crystal, case, method, remark, result
w-ZnO, "(0001) film, +3% biaxial strain, lowest-barrier unconstrained switching path found, 48 f.u.", LDA, not checked against measurements, polarisation switching barrier 52.6 meV per formula unit
Pca2_1 ZrO2:Ge (6.25% of cation sites) with the dopants placed in successive adjacent cation planes perpendicular to the polar phase's c axis, "Zr30Ge2O64 simulation cell under stress-free conditions, homogeneous 180° switching through the Pbcm structure with oxygen crossing the metal-atom planes", r²SCAN+rVV10, not checked against measurements, "polarisation switching barrier 147.0 meV per formula unit; reaction energy of polarization switching, E_final − E_initial, without dopant rearrangement 0.0 meV per formula unit; half of the polarisation reversal 2P_s along the c-axis 78.1 μC/cm2"
charge-compensated W-doped polar orthorhombic Hf0.5Zr0.5O2 (Pca2_1) with W on 6.25% and vacancies on 3.12% of the cation sites, "σ = 0, Zr15Hf14W2O64 SQS (one configuration), homogeneous P reversal through P4_2/nmc", r2SCAN, not checked against measurements; the tetragonal structure is distorted, "polarisation switching barrier 46.6 meV per formula unit; reaction energy of polarization switching, E_final − E_initial, without dopant rearrangement 2.8 meV per formula unit; half of the polarisation reversal 2P_s along the c-axis 51.4 μC/cm2"
"Hf0.5Zr0.5O2:Ti (Pca2₁, Ti on 6.25% of cation sites)", "(001) film, 0% biaxial strain, Hf15Zr15Ti2O64 SQS cell, homogeneous polarization switching via the tetragonal phase", HSE06 on r²SCAN+rVV10 geometries, not checked against measurements, polarisation switching barrier 55.2 meV per formula unit
polar orthorhombic (Pca21) Hf0.5Zr0.5O2 with Ce on 6.25% of the cation sites, "(111) film at +1% biaxial strain, one quasi-random Hf15Zr15Ce2O64 cell, uniform polarization reversal through the tetragonal structure", PBEsol, not checked against measurements, "polarisation switching barrier 42.8 meV per formula unit; reaction energy of polarization switching, E_final − E_initial, without dopant rearrangement -0.5 meV per formula unit; half of the polarisation reversal 2P_s along the c-axis 49.4 μC/cm2"
wurtzite-structure AlN with 50% of its cation sites occupied by Sc, "(0001) film with εxx = εyy = -3% in the film plane, one Al24Sc24N48 SQS supercell, all dipoles reversed together via the layered hexagonal structure", r²SCAN+rVV10, not checked against measurements, "polarisation switching barrier 249.6 meV per formula unit; reaction energy of polarization switching, E_final − E_initial, without dopant rearrangement 2.5 meV per formula unit"
polar orthorhombic (Pca21) Hf0.5Zr0.5O2 with Ga on 6.25% of the cation sites and compensating vacancies on 1.56% of the O sites, "(001) film at -1% biaxial strain, one quasi-random Hf15Zr15Ga2O63 cell, uniform polarization reversal with oxygen crossing the cation planes, through Pbcm", HSE06 on r²SCAN+rVV10 geometries, not checked against measurements, polarisation switching barrier 162.3 meV per formula unit
wurtzite Al0.67Sc0.33N with Ga on 16.7% of the cation sites, "stress-free, one quasi-random Al24Sc16Ga8N48 cell, lowest unconstrained path found for polarization reversal in 48 formula units", PBEsol, not checked against measurements, polarisation switching barrier 66.4 meV per formula unit
Pca2₁ Hf0.5Zr0.5O2 with In on 12.5% and Ta on 12.5% of the cation sites, "σ = 0, Hf12Zr12In4Ta4O64 SQS (one configuration), homogeneous P reversal through P4_2/nmc", HSE06 on r²SCAN+rVV10 geometries, not checked against measurements, polarisation switching barrier 55.8 meV per formula unit
"Hf0.5Zr0.5O2:Ce (Pca2₁, Ce on 12.5% of cation sites)", "cell relaxed to zero stress, single Hf14Zr14Ce4O64 SQS, lowest-energy polarization inversion path found with no imposed uniformity, 32 f.u.", r2SCAN, not checked against measurements; may be too low; the saddle is unconfirmed, polarisation switching barrier 38.8 meV per formula unit
polar orthorhombic (Pca21) Hf0.5Zr0.5O2 with La on 12.5% of the cation sites and compensating vacancies on 3.12% of the O sites, "stress-free, one quasi-random Hf14Zr14La4O62 cell, uniform polarization reversal with oxygen crossing the cation planes, through Pbcm", HSE06 on r²SCAN+rVV10 geometries, not checked against measurements; includes an atom's hop to another site, polarisation switching barrier 193.7 meV per formula unit
"Hf0.5Zr0.5O2:Ce (Pca2₁, Ce on 18.8% of cation sites)", "cell relaxed to zero stress, single Hf13Zr13Ce6O64 SQS, lowest-energy polarization inversion path found with no imposed uniformity, 32 f.u.", LDA, not checked against measurements, polarisation switching barrier 10.4 meV per formula unit
polar orthorhombic (Pca21) HfO2, "(001) film at 0% biaxial strain, uniform polarization reversal through the tetragonal structure", r2SCAN, not checked against measurements, polarisation switching barrier 87.1 meV per formula unit; half of the polarisation reversal 2P_s along the c-axis 52.1 μC/cm2
polar orthorhombic HfO2 (space group 29) with cation-site Gd at 6.25% and compensating O vacancies on 1.56% of the O sublattice, "cell relaxed to zero stress, single Hf30Gd2O63 SQS, lowest-energy polarization inversion path found with no imposed uniformity, 32 f.u.", PBEsol, not checked against measurements, polarisation switching barrier 49.3 meV per formula unit
"ZrO2:Te (Pca2₁, Te on 12.5% of cation sites)", "σ = 0, Zr28Te4O64 SQS (one configuration), homogeneous P reversal through P4_2/nmc", PBEsol, not checked against measurements; the tetragonal structure is distorted, "polarisation switching barrier 77.6 meV per formula unit; reaction energy of polarization switching, E_final − E_initial, without dopant rearrangement 1.7 meV per formula unit; half of the polarisation reversal 2P_s along the c-axis 45.3 μC/cm2"
wurtzite-structure GaN with 16.7% of its cation sites occupied by La, "(0001)-oriented film at +3% biaxial strain, single Ga40La8N48 special quasirandom structure, lowest unconstrained polarization-switching path found for 48 formula units", LDA, not checked against measurements, polarisation switching barrier 60.1 meV per formula unit
polar orthorhombic Hf0.5Zr0.5O2 (space group 29) with cation-site Gd at 6.25% and compensating O vacancies on 1.56% of the O sublattice, "(001) film, -2% biaxial strain, Hf15Zr15Gd2O63 SQS cell, homogeneous polarization switching via the tetragonal phase", r2SCAN, not checked against measurements, "polarisation switching barrier 47.6 meV per formula unit; reaction energy of polarization switching, E_final − E_initial, without dopant rearrangement 24.0 meV per formula unit; half of the polarisation reversal 2P_s along the c-axis 52.7 μC/cm2"
wurtzite ZnO with Mg on 16.7% of the cation sites, "(0001) film at -1% biaxial strain, one quasi-random Zn40Mg8O48 cell, uniform polarization reversal through the layered hexagonal structure", PBEsol, not checked against measurements, "polarisation switching barrier 273.2 meV per formula unit; reaction energy of polarization switching, E_final − E_initial, without dopant rearrangement -0.1 meV per formula unit"
polar orthorhombic Hf0.5Zr0.5O2 (space group 29) with cation-site Sc at 6.25% and compensating O vacancies on 1.56% of the O sublattice, "(001) film, +2% biaxial strain, Hf15Zr15Sc2O63 SQS cell, homogeneous polarization switching via the tetragonal phase", LDA, not checked against measurements; the tetragonal structure is distorted, "polarisation switching barrier 44.3 meV per formula unit; reaction energy of polarization switching, E_final − E_initial, without dopant rearrangement 5.9 meV per formula unit; half of the polarisation reversal 2P_s along the c-axis 47.1 μC/cm2"
Pca21-phase HfO2 doped with 6.25% Gd and 3.12% Ce (cation-site basis) and containing 1.56% compensating O vacancies (O-site basis), "unstressed, a single quasi-random Hf29Gd2CeO63 supercell, uniform P reversal in which polar and spacer layers trade places", r²SCAN+rVV10, not checked against measurements; another path to the same state is lower, polarisation switching barrier 89.5 meV per formula unit
wurtzite Al0.75Sc0.25N with Ca on 2.08% of the cation sites and Zr on 2.08% of the cation sites, "stress-free, one quasi-random Al34Sc12ZrCaN48 cell, lowest unconstrained path found for polarization reversal in 48 formula units", r²SCAN+rVV10, not checked against measurements, polarisation switching barrier 73.7 meV per formula unit
Be/Si co-substituted wurtzite AlN with cation-site fractions of 12.5% Be and 12.5% Si, "cell relaxed to zero stress, single Al36Be6Si6N48 SQS, lowest-energy polarization inversion path found with no imposed uniformity, 48 f.u.", r²SCAN+rVV10, not checked against measurements, polarisation switching barrier 76.2 meV per formula unit
"Y-doped polar orthorhombic (Pca2_1) Hf0.5Zr0.5O2 with Y on 6.25% of cation sites, compensating vacancies on 1.56% and uncompensated vacancies on 3.12% of the O sites", "unstressed, a single quasi-random Hf15Zr15Y2O61 supercell, uniform P reversal in which polar and spacer layers trade places", r²SCAN+rVV10, not checked against measurements; the saddle didn't fully converge; an electronic state is unsure, polarisation switching barrier 39.1 meV per formula unit
wurtzite-structure GaN with 16.7% of its cation sites occupied by B, "zero stress, single Ga40B8N48 SQS, homogeneous polarization switching via the nonpolar h-BN-like phase", HSE06 on r²SCAN+rVV10 geometries, not checked against measurements, polarisation switching barrier 387.2 meV per formula unit
wurtzite-structure AlN with 16.7% of its cation sites occupied by B, "(0001)-oriented film at -1% biaxial strain, single Al40B8N48 special quasirandom structure, lowest unconstrained polarization-switching path found for 48 formula units", r2SCAN, not checked against measurements, polarisation switching barrier 80.2 meV per formula unit
w-GaN, "(0001) film strained biaxially by -1%, single-domain switching through the nonpolar layered hexagonal structure", r2SCAN, not checked against measurements, polarisation switching barrier 628.0 meV per formula unit
wz-ZnO with 6.25% of the O sites vacant and no compensating defects, "Zn48O45 cell at zero stress, uniform ferroelectric switching through the h-BN-like structure", r²SCAN+rVV10, not checked against measurements, "polarisation switching barrier 124.5 meV per formula unit; reaction energy of polarization switching, E_final − E_initial, without dopant rearrangement 0.0 meV per formula unit; half of the polarisation reversal 2P_s along the c-axis 86.9 μC/cm2"
"o-ZrO2 (Pca2₁, polar)", "(111) film at +2% in-plane biaxial strain, single-domain switching via the tetragonal structure", r²SCAN+rVV10, not checked against measurements, polarisation switching barrier 29.3 meV per formula unit; half of the polarisation reversal 2P_s along the c-axis 47.6 μC/cm2; Ps along the film normal 27.2 μC/cm2
wurtzite-structure ZnO with 4.17% of its cation sites occupied by Sr, "zero stress, single Zn46Sr2O48 SQS, homogeneous polarization switching via the nonpolar h-BN-like phase", LDA, not checked against measurements, "polarisation switching barrier 129.3 meV per formula unit; reaction energy of polarization switching, E_final − E_initial, without dopant rearrangement 0.0 meV per formula unit; half of the polarisation reversal 2P_s along the c-axis 85.9 μC/cm2"
polar orthorhombic HfO2 (space group 29) with cation-site Al at 6.25% and compensating O vacancies on 1.56% of the O sublattice, "(111) film, 0% biaxial strain, Hf30Al2O63 SQS cell, homogeneous polarization switching via the tetragonal phase", HSE06 on r²SCAN+rVV10 geometries, not checked against measurements; the tetragonal structure is distorted, polarisation switching barrier 45.9 meV per formula unit
wurtzite GaN with Gd on 8.33% of the cation sites, "(0001) film at 0% biaxial strain, one quasi-random Ga44Gd4N48 cell, uniform polarization reversal through the layered hexagonal structure", LDA, not checked against measurements, "polarisation switching barrier 511.3 meV per formula unit; reaction energy of polarization switching, E_final − E_initial, without dopant rearrangement 0.4 meV per formula unit"
wurtzite-structure Ga0.75Sc0.25N with 8.33% of its cation sites occupied by In, "zero stress, single Ga32Sc12In4N48 SQS, homogeneous polarization switching via the nonpolar h-BN-like phase", LDA, not checked against measurements, "polarisation switching barrier 245.9 meV per formula unit; reaction energy of polarization switching, E_final − E_initial, without dopant rearrangement 5.6 meV per formula unit; half of the polarisation reversal 2P_s along the c-axis 121.8 μC/cm2"